{"formula": "Sr2CdSb2", "sg": "Cmc21", "case": "-1% uniaxial strain along [001]", "xc": "DFT-HSE06", "longest Sb bond length in the first coordination shell [Å]": 3.445, "average strain perpendicular to the loading direction [%]": 0.239}
{"formula": "Rb4Li2BiSb", "sg": "Amm2", "xc": "DFT-HSE06", "longest Sb bond length in the first coordination shell [Å]": 2.683}
{"formula": "K2ScSbTe3S", "sg": "Pm", "case": "+2.4% uniaxial strain along [001]", "xc": "DFT-r2SCAN", "longest Sb bond length in the first coordination shell [Å]": 3.207, "average strain perpendicular to the loading direction [%]": -0.549}
{"formula": "Ga2NSb", "sg": "Pmc21", "case": "+2.4% uniaxial strain along [100]", "xc": "DFT-r2SCAN", "longest Sb bond length in the first coordination shell [Å]": 2.680, "average strain perpendicular to the loading direction [%]": -0.662}
{"formula": "TlSbF6", "sg": "C2/m", "case": "+1% biaxial strain in the (001) plane", "xc": "DFT-PBEsol", "longest Sb bond length in the first coordination shell [Å]": 1.910}
{"formula": "InGa2Al3As4Sb2", "sg": "Cm", "case": "+1.5% uniaxial strain along [100]", "xc": "DFT-r2SCAN", "longest Sb bond length in the first coordination shell [Å]": 2.787, "average strain perpendicular to the loading direction [%]": -0.374}
{"formula": "Bi3SbS3Te3", "sg": "Pm", "case": "-0.8% uniaxial strain along [010]", "xc": "r2SCAN+D3(BJ)", "longest Sb bond length in the first coordination shell [Å]": 2.971, "average strain perpendicular to the loading direction [%]": 0.251}
{"formula": "InSb2Te", "sg": "P-1", "case": "-1% biaxial strain in the (010) plane", "xc": "DFT-PBEsol", "longest Sb bond length in the first coordination shell [Å]": 3.268, "strain perpendicular to the (010) plane [%]": 0.363}